Computed values

DFT (r2SCAN) gives orthorhombic MnB2 (space group No. 62) a net magnetic moment μ of 0.32 Bohr magnetons per atom. As measured, MnB2 (AlB2 type, P6/mmm) has a saturation moment per atom of 0.0633 μB. DFT (r2SCAN) gives rhombohedral Au2TbCa3As4 (space group No. 166) (remark: 4f moments left out) a net magnetic moment μ of 0.00 Bohr magnetons per atom. hybrid DFT (HSE06) gives HoVO4 (space group I41/a) (remark: 4f moments left out) a net magnetic moment μ of 0.00 Bohr magnetons per atom. vdW-DF3-opt2 gives Sb2P9 (space group C2/c) a net magnetic moment μ of 0.00 Bohr magnetons per atom. DFT (r2SCAN) predicts that Ti6Pb2O (space group P-3m1) (remark: the magnetic order is undecided) has a net magnetic moment μ of 0.00 Bohr magnetons per atom. DFT (r2SCAN) predicts that rhombohedral Al8InNa6Rb17F48 (space group No. 160) has a net magnetic moment μ of 0.00 Bohr magnetons per atom. DFT (r2SCAN) gives orthorhombic Hf3N4 (space group No. 63) a net magnetic moment μ of 0.00 Bohr magnetons per atom. r2SCAN+U gives tetragonal Mn15O16 (space group No. 123) (remark: the magnetic order is undecided) a net magnetic moment μ of 0.10 Bohr magnetons per atom.